Compound; Symmetry; System; Method; Remark; Result
amorphous SiCN:H with a hydrogen content of 39 at.% (simulation cell Si₃₆N₂₂C₂₈H₅₄); -; reaction Si-H + HF → Si-F + H2 of one molecule with one Si-H bond, averaged over 3 representative bonds; r²SCAN on r²SCAN+rVV10 geometries; "barely checked against measurements; the glass is a bond-switching model; probably about 0.2 eV too low, to judge by coupled cluster on molecules"; "TS energy (relative to the isolated molecule and bare glass) 1.25 eV; activation energy E_a from the lowest-energy pre-reaction state at the bond 1.54 eV"
CaF₂; Fm3̄m, cubic; Cr incorporated on the Ca sublattice; DD-RSH-CAM; this charge state isn't settled; "nearest-neighbour distance d_NN of Cr (neighbour: F), charge 0 2.11 Å; Cr dopant offset from the lattice site at q = 0 0.00 Å; nearest-neighbour distance d_NN of Cr (neighbour: F), charge -1 2.49 Å; Cr dopant offset from the lattice site at q = -1 0.00 Å; nearest-neighbour distance d_NN of Cr (neighbour: F), charge -3 2.62 Å; Cr dopant offset from the lattice site at q = -3 0.60 Å"
wurtzite AlN alloyed with Mg and Ta at 25% and 12.5% of the cation sites, respectively; -; fully relaxed, single Al₃₀Mg₁₂Ta₆N₄₈ SQS; HSE06 on r²SCAN+rVV10 geometries; this method missed its lab check; calculated E_gap (counting any defect levels) 2.8 eV
polar orthorhombic (Pca21) Hf0.5Zr0.5O2 with La on 3.12% of the cation sites, Sc on 3.12% of the cation sites and compensating vacancies on 1.56% of the O sites; -; stress-free, one quasi-random Hf15Zr15LaScO63 cell, single domain, axis 1 the long one and 3 along the polarization as counted from fluorite; r²SCAN+rVV10; -; "e33^clamped-ion 0.60 C/m²; piezoelectric tensor component e33, internal-displacement contribution -2.12 C/m²; clamped-ion component C33 of the elastic tensor 427 GPa"
the second transition state in the aqueous cleavage of the Si-C bond of SiF3-CH(SiH3)2 (a cluster model of SiC or SiCO) by HF2⁻; -; "3 further explicit waters, etchant at 1 mol/L, associative path; at this point: Si-F forms and H transfer"; ωB97M-V/SMD//B3LYP-D4; -; "bond order (Wiberg) of the Si–C linkage to the departing fragment 0.68; central Si atomic charge (IAO) 1.92 e; intrinsic atomic orbital (IAO) charge of the departing carbon -1.30 e; Wiberg bond index of the forming Si–F bond 0.20"
hydroxylated monoclinic HfO2(-111), with 2.3 terminal OH and 2.3 bridging OH per nm²; -; "surface Hf atom (bonded to 7 O, and to F of the adsorbate; 1.9 Å below the adsorbate-free surface's top heavy atom) beside intact adsorbed MoF6, coverage 0.76 per nm²"; r²SCAN ΔSCF on r²SCAN+rVV10 geometries; "its lab check passed, but had no case like this; partly dissociated, with a bond stretched by over 18%; less sure for a transition metal in a compound"; "ΔBE(Hf 4f7/2) vs. the substrate peak 0.42 eV; initial-state component of the Hf 4f7/2 binding energy shift with respect to the substrate line 0.31 eV; screening component of the substrate-referenced hafnium 4f7/2 binding-energy shift 0.11 eV"
RuAl; Pm3̄m, cubic; (2 2 1̄)-oriented surface, miscut from (110), not reconstructed, second most favorable edge in PBEsol at the middle of the chemical potential range, most undercoordinated atom Ru with 7 neighbors, 0.5 Al atoms per period short of the bulk-plus-terrace count; RPBE on rescaled PBEsol geometries; not checked against measurements; WF 4.6 eV
gas-phase abstraction Ru(EtCp)(dmpd) + CH3 → Ru(cyclo[C(CHCH3)CHCHCHCH])(dmpd) + CH4; -; dmpd: 2,4-dimethylpentadienyl; ωB97M-V//ωB97X-D3(BJ); -; "Eckart κ(T) for the highest transition state at T = 100 °C 9.2; Eckart κ(T) for the highest transition state at T = 200 °C 3.7; Eckart κ(T) for the highest transition state at T = 300 °C 2.4; Eckart κ(T) for the highest transition state at T = 400 °C 1.9"
SiH₂Cl adsorbed on the Si-terminated TaSi₂(101̄2) surface; -; -; rev-vdW-DF2; -; "shortest silicon-silicon bond from adsorbate to surface 2.44 Å; d_min(Si–Ta), adsorbate Si to surface Ta 2.61 Å; d_min(H–Ta), adsorbate H to surface Ta 1.86 Å; Si-H bond length of the adsorbed species 1.76 Å; Si-Cl bond length of the adsorbed species 2.08 Å"
4H-SiC; P63mc; Ti on Si's site next to a vacancy of C, 4H polytype, charge -1, spin 1/2, on the hexagonal site of C and the quasi-cubic site of Si, about Cs symmetry, nucleus: Ti with 3 C at 2.07 to 2.19 Å and 1 Si at 2.63 Å, part of the defect and with the most spin; PBEsol on HSE06 geometries; "transition-metal guests' couplings missed their lab check; much of the isotropic part may be the PAW potential's error; the orbital term is left out, and may be large"; isotropic HFCC of titanium-47 0.30 MHz
bare Si(001)-2×1 surface; -; "reaction Si2H6(g) → SiH3* + SiH3* (dissociative adsorption; the two halves go to the two atoms of one dimer) at whichever two nearby dimer atoms give the lowest path (bare Si and bare Si), 2.36 nm² simulation cell"; r²SCAN+rVV10; -; "ZPE correction to the activation barrier, relative to the adsorbed state -0.05 eV; change in the transition-state energy on including ZPE, versus separated reactants -0.03 eV; zero-point vibrational contribution to ΔE_ads in the pre-reaction state 0.02 eV; ΔZPE of reaction (separated reactants → product) 0.04 eV"
pristine TiN(100); -; MoOCl4 adsorbed, 1.16 nm² periodic slab model; optB88-vdW//r²SCAN+rVV10; "not checked against measurements; the adsorbed molecule has a nearly broken bond"; molecular E_ads, negative for exothermic adsorption -5.32 eV
fluorinated wurtzite ZnO (101̄0) surface with an F coverage of 11.9 nm⁻²; -; ligand transfer F* + HCl → Cl* + HF, which hands Cl to a top Zn atom (originally bonded to 4 F and 1 O), in-plane supercell area: 1.34 nm2; transition-state theory on rev-vdW-DF2//r²SCAN+rVV10; "r2SCAN+rVV10 missed its lab check on barriers; the surface is metastable, as it has a lower form"; "lg(r/s⁻¹) per free surface site at 150 °C, starting from the gas at a pressure of 1 Torr 4.3; lg(r/s⁻¹) per free surface site at 250 °C, starting from the gas at a pressure of 1 Torr 4.0; lg(r/s⁻¹) per free surface site at 350 °C, starting from the gas at a pressure of 1 Torr 3.7; log10 of the surface reaction rate constant in s⁻¹ at 150 °C, from the adsorbed state 11.4; log10 of the surface reaction rate constant in s⁻¹ at 250 °C, from the adsorbed state 11.5; log10 of the surface reaction rate constant in s⁻¹ at 350 °C, from the adsorbed state 11.6"
Ca₂Hg; Pnma, orthorhombic; r2SCAN-optimized geometry with lattice parameters b < a < c; PBEsol + Boltzmann transport with a constant mean free path; not checked against measurements; "Δρ_⊥/ρ_0 (orbital, averaged over three axes, Bλ = 100 T·nm) 3.3 %; Δρ_⊥/ρ_0 (orbital, averaged over three axes, Bλ = 1000 T·nm) 57 %; longitudinal orbital MR (three-axis average, field × mean free path = 100 T nm) 2.0 %; longitudinal orbital MR (three-axis average, field × mean free path = 1000 T nm) 30 %"
the gas-phase reaction V(NEtMe)4 → V(NHMe)(NEtMe)3 + C2H4; -; -; PBE0-D3(BJ); not checked against measurements; "heat of reaction at 298 K (ΔH, negative if exothermic) 99.1 kJ mol⁻¹; reaction entropy at a temperature of 298 K and a pressure of 1 bar 172 J/(mol K)"
the gas-phase dissociative ionization e⁻ + [CuF]2 → CuF⁺ + CuF + 2 e⁻; -; -; r²SCAN-D4//ωB97X-D3(BJ); not checked against measurements; thermochemical reaction threshold ΔE(0 K) 12.49 eV
reaction TiCl₂Br₂(g) + e⁻ → TiClBr₂⁻(g) + Cl(g); -; -; B2GP-PLYP-D3(BJ)//ωB97X-D3(BJ); not checked against measurements; thermochemical reaction threshold ΔE(0 K) 1.95 eV
rearranged configuration of F-bearing a-SiO₂ after F-for-O substitution (1.4 O nm⁻², 2 F per O); -; removal of one surface atom as SiF4(g), in-plane supercell area: 1.45 nm2; RPBE//r²SCAN+rVV10; "not checked against measurements; an upper bound; one patch of a glass that a learned potential made"; E_rem, lowest value among the sites found, any ligands sourced from the surface 5.83 eV
product complex of the gas-phase ligand exchange Mo(CH2CHCH2)Cp(CO)2 + Si2H6 → MoHCp(CO)2 + CH2CHCH2SiH2SiH3; -; singlet state; ωB97X-D3(BJ); -; "ΔS with respect to the free reactants at 298 K and 1 bar -151.1 J/(mol K); length of the additional Mo-Si bond between the two reactants 2.54 Å; Mo–Si Mayer BO (additional inter-reactant bond) 0.63; length of the additional Mo-H bond between the two reactants 1.72 Å; Mo–H Mayer BO (additional inter-reactant bond) 0.52; C···H separation in the shorter of the additional bonds joining the reactants 1.92 Å"
Cl/Si₀.₅Ge₀.₅(100)-(2×1) at a coverage of 1 Cl per dimer atom; -; one impact of a neutral 25 eV Ar atom, incident along the normal, on a line that passes 0.53 Å from Cl 2.0 Å above the top and 1.22 Å from Ge at the top, slab at 0 K, depths below the host's highest atom, negative above it; r²SCAN molecular dynamics; one trajectory, not a mean; "potential energy gained by the system at time 205.9 fs 12.95 eV; potential energy gained by the system at time 331.9 fs 12.13 eV"
reaction of the F⁻ anion with Ge(SiH₃)(OH)₂–SiH₃ (model compound for SiGe) that cleaves the Ge–Si linkage in water; -; no further explicit waters, etchant at 1 mol/L, associative path; LC-ωPBE-D3(BJ)/SMD//B3LYP-D4; "this method missed its lab check; the change with temperature is unreliable; with so few waters the separated reactants lie too high, so the etchant seems too reactive; ωB97M-V's barriers for Ge and SiGe are far above those from measured etch rates"; log10 k (Eyring, per bond, k in s⁻¹, 80 °C, 1 M etchant) 0.1
O in place of one Si atom 0.7 Å below the Si/Ti-terminated TiSi(210) surface; -; axes b < c < a, O relaxes off the site; BEEF-vdW on rescaled rev-vdW-DF2 geometries; the same calculation in rev-vdW-DF2 missed its lab check on pure metals; "formation energy of substitutional O on the Si site relative to H₂O(g) − H₂(g) and Si(s) 0.26 eV; energy change on moving the impurity to this site from an equivalent site 5.0 Å below the surface -0.50 eV"
amorphous indium gallium zinc oxide (In:Ga:Zn = 2:3:1 in atomic ratio) with interstitial hydrogen; -; E_F − E_CBM = 0, Δμ = 0 with respect to ½H₂; r2SCAN meta-GGA; "a learned potential made the glass; not checked against measurements"; "standard deviation of the defect formation energy across sites (q = +1) 0.24 eV; site-to-site standard deviation of the defect formation energy (q = -1, hydride only for q = -1) 0.33 eV"
H2O adsorbed on hydroxylated α-Al2O3(1-102), with 4.1 terminal OH and 4.1 bridging OH per nm²; -; coverage 0.82 per nm², intact; HSE06-D3//r²SCAN+rVV10; not checked against measurements; binding energy to the surface (negative if bound) -1.98 eV
La-doped rutile TiO₂ with 2 La replacing Ti and 1 O vacancy per 8 formula units; -; (110) film strained to lattice-match SnO₂, minimum-energy configuration among those sampled, P1 space group; GGA-PBEsol; "not checked against measurements; the rutile cell is probably only metastable; the rutile cell is partly reconstructed; for one orientation of the dopants"; "lowest zone-center optical phonon frequency of the 23-atom cell without LO-TO splitting 65 1/cm; maximum optical phonon frequency at Γ (23-atom cell, LO–TO splitting neglected) 871 1/cm"
bare (111) face of copper; -; acetic acid adsorbed, 0.88 nm² periodic slab model; r²SCAN+rVV10; -; molecular E_ads, negative for exothermic adsorption -0.67 eV
self-trapped holes (a peroxide at charge +2) in amorphous In-Zn oxide (In:Zn = 1:3); -; on atoms within a few Å of an O site at the top of the valence band, originally bonded to Zn at 1.93 Å, Zn at 2.03 Å, In at 2.09 Å; HSE06 (relaxed in HSE06); "a learned potential made the glass; not checked against measurements, and a related check on crystals missed; one site in one model"; "trap depth E_c − E_t (0/2+) 0.82 eV; trap depth E_c − E_t (1+/2+) 0.59 eV; trap depth E_c − E_t (0/1+) 1.06 eV; trap level E_t − E_v (0/2+) 1.16 eV; trap level E_t − E_v (1+/2+) 1.40 eV; trap level E_t − E_v (0/1+) 0.93 eV"
the asymmetric 44.4° grain boundary (1 -11 5)/(-1 -1 1) (Σ21) in fluorite CoSi2; -; -; r2SCAN meta-GGA; -; "areal excess volume 0.25 Å; min. Si-Si interatomic distance, d_min 2.33 Å; minimum Si-Co internuclear distance 2.17 Å; min. Co-Co interatomic distance, d_min 2.60 Å"
dissociative electron ionisation of an isolated W(C₆H₆)(CO)₃ molecule into W(C₆H₆)(CO)₂⁺, neutral CO and 2 outgoing electrons; -; -; PBE0-D3(BJ)//ωB97X-D3(BJ); not checked against measurements; thermochemical reaction threshold ΔE(0 K) 9.64 eV
metal-ferroelectric-metal stack of (001)-oriented P4mm PbTiO₃ and Pt(001) electrodes at zero bias; -; 17 cation planes thick, ending in TiO2, fcc Pt strained to fit the film, abrupt single-domain model, with Sn in place of all the outermost cations at its top interface, polarized toward the top interface, planes counted from the interface that the polarization points away from; r²SCAN+rVV10; not checked against measurements; "DOS at the Fermi level in cation layer 13 0.0039 per eV per cation; DOS at the Fermi level in cation layer 14 0.057 per eV per cation; DOS at the Fermi level in cation layer 15 0.012 per eV per cation; DOS at the Fermi level in cation layer 16 0.12 per eV per cation; DOS at the Fermi level in cation layer 17 0.069 per eV per cation"
bare (110) face of tungsten; -; "(cyclopentadienyl)tris(dimethylamido)hafnium adsorbed on a full inhibitor layer of butylamine (bound by BuNH2 → C4H10N* + ½ H2; 6.1 per nm²), less one molecule per cell,, 1.48 nm² periodic slab model"; optB88-vdW//r²SCAN+rVV10; not checked against measurements; molecular E_ads, negative for exothermic adsorption -0.95 eV
the gas-phase ion-pair formation e⁻ + HNEtMe → NHEt⁺ (rearranged) + CH3⁻ + e⁻; -; parent molecule: ethylmethylamine; CCSD(T)//ωB97X-D3(BJ); not checked against measurements; thermochemical reaction threshold ΔE(0 K) 8.72 eV